{"formula": "HfTi2", "sg": "P-6m2", "xc": "DFT-r2SCAN", "phonon-limited in-plane resistivity ρab at 300 K [micro-ohm cm]": 63.98, "dimensionless electron–phonon coupling λel-ph": 0.575, "electronic mean free path ℓ at 300 K [nm]": 2.689}